Calculated properties

compound  case  method  remark  initial-state chemical shift of the In 1s binding energy from its mean in the defect-free film [eV]  In 1s binding energy shift in the initial-state approximation, relative to the same atom without the defect [eV]
am-InGaZnO4  In atom (bonded to 5 O; 2.91 Å from the defect) at an O vacancy (charge 0; the missing O was bonded to 3 In and 1 Zn; nearest metals In at 1.3 Å, In at 2.1 Å, Zn at 2.2 Å, In at 2.9 Å and Ga at 3.0 Å)  r²SCAN  not checked against measurements; a learned potential made the glass; with the core hole its sign may differ  0.68  0.41